With r²SCAN+rVV10, we obtain for C18H17N3OS (P-1) a C 2p PDOS per atom integrated over occupied states of 2.8, a centre of gravity of the occupied C 2p states with respect to the top of the valence band of -4.65 eV, a H 1s PDOS per atom integrated over occupied states of 0.7, a centre of gravity of the occupied H 1s states with respect to the top of the valence band of -5.15 eV, an O 2p PDOS per atom integrated over occupied states of 4.6 and a centre of gravity of the occupied O 2p states with respect to the top of the valence band of -3.38 eV.